According to GGA-PBEsol, HfTi$_2$GeO$_8$ in Imm2 has an orientationally averaged effective hole mass (harmonic average) of 2.059 m₀.

According to WC, ordered Mg$_{0.5}$Zn$_{0.5}$Se$_{0.5}$Te$_{0.5}$ in Pmm2 (+1% biaxial strain in the (001) plane) has an orientationally averaged effective hole mass (harmonic average) of 0.318 m₀, an E$_{strained}$ − E$_{unstrained}$ of 0.871 meV atom⁻¹ and a direction-averaged in-plane stress σ$_{ip}$ (positive for tension) of 0.470 GPa.

According to r²SCAN, Pb2HfZrO6 in I4mm (at 5 GPa) has an orientationally averaged effective hole mass (harmonic average) of 0.570 m₀.

At the r²SCAN level, ordered Al$_{0.5}$In$_{0.5}$GaO$_3$ in P$\bar{3}$m1 shows an orientationally averaged effective hole mass (harmonic average) of 1.749 m₀, an isotropic shear modulus μ (Hill approximation) of 80.59 GPa, a Hill-averaged Young's modulus of 214.3 GPa, an elastic constant C$_{11}$ of 315.3 GPa and an elastic constant C$_{12}$ of 205.9 GPa.

At the vdW-DF2 level, Bi4O4Cl3Br in Amm2 (+3% biaxial strain in the (001) plane) (remark: doubtful) shows an orientationally averaged effective hole mass (harmonic average) of 1.846 m₀.

At the r²SCAN level, Ti$_3$N$_2$O$_3$ in Cm (remark: doubtful) shows an orientationally averaged effective hole mass (harmonic average) of 1.060 m₀.

According to r²SCAN, novgorodovaite (CaCH$_2$O$_3$Cl) (remark: doubtful) has an orientationally averaged effective hole mass (harmonic average) of 3.078 m₀.

At the GGA-PBEsol level, Sr$_2$HfSnO$_6$ in Fm$\bar{3}$m (on the lattice of Sr2HfGeO6) (remark: doubtful) shows an orientationally averaged effective hole mass (harmonic average) of 1.105 m₀.